First-principles data

optB86b-vdW run on cubic LaRu₄P₁₂ (lanthanum ruthenium phosphide) (#204) finished: total magnetic moment per atom = 0.00 μB/atom
optB88-vdW run on cubic nickel(II) orthosilicate (Ni₂SiO₄) (#227) (remark: in its own antiferromagnetic order) finished: total magnetic moment per atom = 0.00 μB/atom
optB86b-vdW run on tetragonal FeTe (P4/nmm) (remark: in its own antiferromagnetic order) finished: total magnetic moment per atom = 0.00 μB/atom
optB88-vdW run on schreibersite (triiron phosphide) finished: total magnetic moment per atom = 1.40 μB/atom; vs lab value: saturation moment per atom = 1.35 μB
r²SCAN+D4 run on hexagonal Sc-Al compound Sc₂Al (#194) finished: total magnetic moment per atom = 0.26 μB/atom
optB88-vdW run on orthorhombic EuCdGeSe₄ (#40) (remark: in its own antiferromagnetic order) finished: total magnetic moment per atom = 0.00 μB/atom
SCAN run on tetragonal CeC2 (I4/mmm) (remark: in its own antiferromagnetic order) finished: total magnetic moment per atom = 0.00 μB/atom
rev-vdW-DF2 run on orthorhombic PbFeO(BO₃) (#62) (remark: in its own antiferromagnetic order) finished: total magnetic moment per atom = 0.00 μB/atom
LAK run on GdMnO3 (Pnma) finished: total magnetic moment per atom = 0.60 μB/atom
HSE06+D3 run on USi2 (I41/amd) finished: total magnetic moment per atom = 0.84 μB/atom
vdW-DF2 run on tetragonal Cr₅Ge₃ (chromium germanide) (#140) finished: total magnetic moment per atom = 0.01 μB/atom
BLYP run on NiCr2O4 (Fd-3m) finished: total magnetic moment per atom = 0.57 μB/atom; vs lab value: saturation moment per atom = 0.043 μB (spinel)
optB86b-vdW run on xenotime ytterbium orthophosphate finished: total magnetic moment per atom = 0.17 μB/atom
HSE06+D3 run on C14 YOs₂ finished: total magnetic moment per atom = 0.10 μB/atom
MS2 run on Mn3Si (Fm-3m) finished: total magnetic moment per atom = 0.75 μB/atom
hybrid DFT (HSE06) run on hexagonal La-Os compound LaOs₂ (#194) finished: total magnetic moment per atom = 0.11 μB/atom
r²SCAN+D3 run on orthorhombic chromium monoboride (remark: in its own antiferromagnetic order) finished: total magnetic moment per atom = 0.00 μB/atom
rev-vdW-DF2 run on Cr5Si3 (I4/mcm) finished: total magnetic moment per atom = 0.00 μB/atom
r²SCAN0 run on orthorhombic EuZnGeS₄ (#70) finished: total magnetic moment per atom = 0.50 μB/atom
r²SCAN0 run on rock-salt samarium monosulphide, valence configuration includes 4f finished: total magnetic moment per atom = 3.00 μB/atom
RPBE run on orthoferrite SmFeO3 (Pnma) (remark: in its own antiferromagnetic order; 4f moments left out) finished: total magnetic moment per atom = 0.00 μB/atom; vs lab value: saturation moment per atom = 0.0082 μB (orthoferrite, in a saturating field, weak ferromagnetic moment of canted antiferromagnet)
RPBE run on A15 Ti3Ir (Pm-3n) finished: total magnetic moment per atom = 0.00 μB/atom
vdW-DF2 run on Cs (Im-3m) finished: total magnetic moment per atom = 0.00 μB/atom
B3LYP run on full-Heusler Pd₂TiSn finished: total magnetic moment per atom = 0.00 μB/atom